Task: estimate the r²SCAN with a full core hole result for an O atom (neighbours In at 2.15 Å (which has 6 O), In at 2.19 Å (6 O), In at 2.36 Å (6 O), Zn at 2.39 Å (5 O)) in amorphous multicomponent oxide with In, Ga and Zn cations in a mole ratio of 1:1:4 (quenched, defect-free, sample ID 4, 1 eV broadening applied, energy calibrant: measured ZnO peak) (remark: such values missed their lab check; a learned potential made the glass).
Answer: rising-edge energy at 0.25 Mb in the O K-edge absorption spectrum 531.33 eV, intensity-weighted mean energy of the O K-edge absorption (528–548 eV) 537.55 eV and photon energy hν of the single maximum in the O K-edge photoabsorption cross-section 532.9 eV

Task: estimate the HISS result for a regular O atom near the interface of amorphous HfO2 on amorphous In3GaZn2O8 (3.9 Å into the amorphous In3GaZn2O8 from interface 2, total charge +1, reaction: O-H → H on another O, sought towards the channel's middle) (remark: one path at one site in one model; the products have a lower arrangement; not checked against measurements).
Answer: backward barrier 1.17 eV and total-energy change from initial to final state -0.89 eV

Task: estimate the TASK result for tetragonal SrAg2Si2 (I4/mmm) (remark: not checked against measurements).
Answer: combined area of the spin-up and spin-down Fermi surfaces 19.8 Å⁻², average carrier speed at the Fermi level 9.64 ×10⁵ m/s and DOS at EF 0.261 states/(eV atom)

Q: What does rev-vdW-DF2 give for the surface reaction MoF* + H* = Mo* + HF* on the (321) facet of Mo (remark: this method missed its lab check)?
A: The barrier height from the separately adsorbed reactants is 2.21 eV.

Task: estimate the HSE06-D3(BJ)//r²SCAN+rVV10 result for the reaction O-H* + MoCl5 → O-MoCl4* + HCl on (101) face of α-cristobalite (SiO2) bearing 4.9 single silanol groups per square nanometer (simulation cell cross-section 1.63 nm²) (remark: r2SCAN+rVV10 missed its lab check on barriers; a higher saddle may lie on the way; includes a surface proton's move).
Answer: activation barrier relative to the adsorbed state 0.08 eV

Q: What does r²SCAN+rVV10 give for polar orthorhombic (Pca21) ZrO2 with La on 6.25% of the cation sites and Ta on 6.25% of the cation sites (stress-free, one quasi-random Zr28La2Ta2O64 cell)?
A: The mean static dielectric constant at fixed strain is 26.9, the static k value along the long a-axis at fixed strain is 22.7, the κ along b (static, fixed strain) is 29.1 and the static relative permittivity εr along the polar c-axis at constant strain is 28.9.

Task: estimate the optB88-vdW//rev-vdW-DF2 result for the elementary step Al(CH3)3* + * → Al(CH3)2* + CH3* on Cu(111) (remark: this method puts whole depositions too far uphill).
Answer: ΔEr (each adsorbed species calculated separately) 0.16 eV

Q: What does DFT-r2SCAN give for an In atom (bonded to 5 O; 2.92 Å from the defect) at interstitial H (charge +1; as a hydroxyl; nearest metals Ga at 2.4 Å, In at 2.5 Å, In at 2.7 Å, In at 2.9 Å and In at 3.0 Å) in InGaZnO4 with an amorphous structure (remark: such values missed their lab check, which had only other elements; a learned potential made the glass; the sign means little, as η is near 1)?
A: The ¹¹⁵In nuclear quadrupole coupling constant (C_Q) is 287 MHz and the asymmetry parameter of the nuclear quadrupole interaction is 0.97.

Task: estimate the LAK with a full core hole on r²SCAN geometries result for an O atom (neighbours Ga at 1.88 Å (which has 4 O), Zn at 2.04 Å (3 O), In at 2.12 Å (5 O), Zn at 2.15 Å (5 O); 2.56 Å from the defect) at an O vacancy (charge 0; the missing O was bonded to 2 In and 2 Zn; nearest metals In at 1.8 Å, Zn at 2.0 Å, Zn at 2.1 Å, In at 2.4 Å and Zn at 3.2 Å) in amorphous In-Ga-Zn oxide (In:Ga:Zn = 3:1:1) (1 eV broadening, energy scale calibrated to ZnO's measured peak) (remark: such values missed their lab check; a learned potential made the glass).
Answer: rising-edge energy at 0.25 Mb in the O K-edge absorption spectrum 531.93 eV, intensity-weighted mean energy of the O K-edge absorption (528–548 eV) 538.41 eV, photon energy of the 1st of 2 absorption maxima at the oxygen K edge 534.5 eV and absorption peak position E_peak at the O K edge (peak 2 of 2) 537.9 eV

Task: estimate the transition-state theory on rev-vdW-DF2//r²SCAN+rVV10 (no better than guessing on published processes) result for the initial uptake of HfI4 with no inhibitor on Cu(111) (bare) versus SiOCH, represented by methylated amorphous SiO2 with 2.8 Si–CH3 and 1.4 OH per nm² (gas-phase precursor at a pressure of 10 Pa) (remark: this method missed its lab check on sticking probabilities; first steps on ideal surfaces, not a film's selectivity; one patch of a glass that a learned potential made; the slab may have a lower form; this approach missed its lab check on selectivity; uptake on Cu(111) may be too high).
Answer: log10 of the ratio of the uptake rate on Cu(111) to that on SiOCH at 150 °C 1.1, log10 of the ratio of the uptake rate on Cu(111) to that on SiOCH at 250 °C 1.9 and log10 of the ratio of the uptake rate on Cu(111) to that on SiOCH at 350 °C 1.5

Q: What does HSE06-D3(BJ)//r²SCAN+rVV10 with a ωB97M-V cluster correction give for the reaction Si-H* + Ir(acac)3 → Si-Ir(acac)2* + Hacac (ligand exchange on a hydrogen-ended surface) on Si(100)-(2×1) with H-Si-Si-H surface dimers (periodic surface cell, 1.18 nm²) (remark: not checked against measurements; crowded by its periodic images)?
A: The Ea from the adsorbed state is 1.83 eV, the reverse activation barrier measured from the adsorbed final state is 1.43 eV and the overall activation energy, largest rise from any state to a later one, with desorption included is 1.83 eV.

Q: What does ωB97M-V/C-PCM//B3LYP-D4 give for the aqueous cleavage of the Si-O bond of SiF3-OSi(CH3)3 (a cluster model of a silylated oxide or low-k film) by water (helped by H3PO4) (microsolvated by 3 extra waters, 1 mol/L etchant, associative route) (remark: this method missed its lab check)?
A: The G_rel of the 4th TS (Si–O bond-breaking step, 25 °C, separated reactants as reference) is 72.9 kJ mol⁻¹ and the free energy of the product complex with respect to the isolated reactants at 25 °C is 32.9 kJ mol⁻¹.